Computed values

We ran r2SCAN on tetragonal Mg$_{2}$SnSiP$_{4}$ [I$\bar{4}$, No. 82] and found that its largest squared electromechanical coupling factor for thickness-shear vibration is 0.7 %, its largest effective e$_{31}$ of a substrate-clamped film is 0.19 C/m² and its maximum harvesting FOM (e$_{31}$,f)²/(ε_0ε_r) is 0.4 GPa.
We ran r2SCAN+U and HSE06 on huntite-type terbium iron borate and found that its largest squared electromechanical coupling factor for thickness-shear vibration is 10.6 %, its largest effective e$_{31}$ of a substrate-clamped film is 1.52 C/m² and its maximum harvesting FOM (e$_{31}$,f)²/(ε_0ε_r) is 19.7 GPa.
We ran r2SCAN+rVV10 and r2SCAN on rhombohedral Zn$_{2}$TeSe [R3m, No. 160] and found that its largest squared electromechanical coupling factor for thickness-shear vibration is 0.1 %, its largest effective e$_{31}$ of a substrate-clamped film is 0.06 C/m² and its maximum harvesting FOM (e$_{31}$,f)²/(ε_0ε_r) is 0 GPa.
We ran r2SCAN on monoclinic Bi$_{14}$Mo$_{5}$O$_{36}$ [C2, No. 5] and found that its largest squared electromechanical coupling factor for thickness-shear vibration is 0.9 %, its largest effective e$_{31}$ of a substrate-clamped film is 0.52 C/m² and its maximum harvesting FOM (e$_{31}$,f)²/(ε_0ε_r) is 0.88 GPa.
We ran r2SCAN on AlPS4 [I-4] and found that its largest squared electromechanical coupling factor for thickness-shear vibration is 1.1 %, its largest effective e$_{31}$ of a substrate-clamped film is 0.24 C/m² and its maximum harvesting FOM (e$_{31}$,f)²/(ε_0ε_r) is 0.85 GPa.
When rhombohedral MnCr$_{2}$TiO$_{6}$ [R3, No. 146] is calculated with r2SCAN+U and HSE06, the largest squared electromechanical coupling factor for thickness-shear vibration is 5.1 %, the largest effective e$_{31}$ of a substrate-clamped film is 0.96 C/m² and the maximum harvesting FOM (e$_{31}$,f)²/(ε_0ε_r) is 6.9 GPa.
We ran r2SCAN+U and HSE06 on triclinic LaCuFeO$_{4}$(O$_{2}$) [P1, No. 1] and found that its largest squared electromechanical coupling factor for thickness-shear vibration is 7.9 %, its largest effective e$_{31}$ of a substrate-clamped film is 1.03 C/m² and its maximum harvesting FOM (e$_{31}$,f)²/(ε_0ε_r) is 9.8 GPa.
We ran r2SCAN and HSE06 on Dy3BeCrS7 [P63] and found that its largest squared electromechanical coupling factor for thickness-shear vibration is 1.9 %, its largest effective e$_{31}$ of a substrate-clamped film is 0.52 C/m² and its maximum harvesting FOM (e$_{31}$,f)²/(ε_0ε_r) is 2.0 GPa.